compound; case; theory; remark; Ge 3d5/2 core-level binding energy (CLBE, from the surface's pre-adsorption vacuum level, aligned to one measured peak) [eV]; Ge 3d5/2 BE shift from the substrate signal [eV]
H-terminated Ge(100)-(2×1) (one H per dimer atom); "surface Ge atom (bonded to 3 Ge, and to Si of the adsorbate; level with the adsorbate-free surface's top heavy atom) beside the adsorbed product of the step Ge-H* + SiH3(NiPr2) → Ge-SiH3* + HNiPr2, adsorbed at an areal density of 0.78/nm²"; PBEsol ΔSCF on r²SCAN+rVV10 geometries; "its lab check passed, but had no case like this; a 3p hole stands in for the 3d one; the product may have lower forms"; 33.70; -0.01
Si0.5Ge0.5(100)-p(2×2) (clean, asymmetric-dimer model); "surface Ge atom (bonded to Si and 2 Ge, and to O of the adsorbate; 0.6 Å below the adsorbate-free surface's top heavy atom) beside intact adsorbed O2, adsorbed at an areal density of 0.82/nm²"; HSE06 ΔSCF on r²SCAN+rVV10 geometries; "one random arrangement of the alloy; a 3p hole stands in for the 3d one; at best metastable, as a reacted form is lower"; 34.37; 0.43